DFT results

| Compound | Symmetry | Case | Theory | Result |
|---|---|---|---|---|
| ordered Ga0.8Al0.2P0.8Sb0.2 | Imm2 | ε_biax = -3% in the (001) plane, all other strains zero | DFT (r2SCAN) | lowest Γ-point phonon frequency excluding acoustic modes (imaginary reported as negative) 60.88 cm⁻¹ |
| TaAu | Cmme | - | DFT (r2SCAN) | lowest Γ-point phonon frequency excluding acoustic modes (imaginary reported as negative) 40.48 cm⁻¹ |
| Li2BaGeSe2S2 | Fmm2 | - | DFT (PBEsol) | lowest Γ-point phonon frequency excluding acoustic modes (imaginary reported as negative) 69.01 cm⁻¹; relative permittivity ε_r (electronic contribution, averaged over directions) 5.590; direction-averaged n(0) 2.364 |
| Au3InSb2 | I4/mmm | - | PET-OMat-S (machine-learned potential) | lowest Γ-point phonon frequency excluding acoustic modes (imaginary reported as negative) 16.67 cm⁻¹ |
| Ti2ZnN | P6_3/mmc | (0001) plane strained biaxially by -1% | hybrid DFT (HSE06) | lowest Γ-point phonon frequency excluding acoustic modes (imaginary reported as negative) 86.81 cm⁻¹ |
| ordered In0.5Al0.5As0.25P0.75 | P3m1 | - | PBEsol+SOC | lowest Γ-point phonon frequency excluding acoustic modes (imaginary reported as negative) 41.58 cm⁻¹ |
| Na2BiInS4 | P2/m | - | DFT (PBEsol) | lowest Γ-point phonon frequency excluding acoustic modes (imaginary reported as negative) 61.54 cm⁻¹; relative permittivity ε_r (electronic contribution, averaged over directions) 7.377; direction-averaged n(0) 2.716 |
| ordered InAs0.75Sb0.25 | R3m | (0001) plane strained biaxially by -0.5% | PET-OMAD-S (machine-learned potential) | lowest Γ-point phonon frequency excluding acoustic modes (imaginary reported as negative) 29.87 cm⁻¹ |